Simulation summary

Calculations on one impact of a neutral 50 eV Ar atom on chlorinated m-HfO2(-111) with 2.3 on-top Cl and 6.9 bridge-site Cl per nm² (incident along the normal, aimed at a point 0.1 Å from the highest Hf atom, on a line that passes 0.10 Å from Hf at the top and 1.27 Å from O 1.5 Å below the top, slab at 0 K, at the moment of the greatest force on the projectile) with RPBE on r2SCAN geometries (remark: not checked against measurements; one trajectory, not a mean) yield a system potential energy measured from that of the unperturbed target and the free projectile of 40.14 eV.